Computed values

Within HSE06, interstitial H near the interface of amorphous HfO2 on amorphous InGa3Zn2O8 (1.1 Å into the amorphous InGa3Zn2O8 from interface 1, bonded to 1 O at charge +1, bonded to 2 Zn at charge -1) (remark: one site in one model; shallow levels aren't counted) is found to have a q for E_VBM ≤ EF ≤ E_CBM in a-InGa3Zn2O8 of 1 e.
Within HSE06, hydrogen interstitial near the heterointerface of an amorphous Al2O3 film on amorphous InGa3Zn2O8 (d = 0.9 Å from interface 1 into a-InGa3Zn2O8, bonding: 1 O (q = +1), 1 Ga + 1 Zn (q = -1)) (remark: one site in one model; shallow levels aren't counted) is found to have a q for E_VBM ≤ EF ≤ E_CBM in a-InGa3Zn2O8 of 1 e.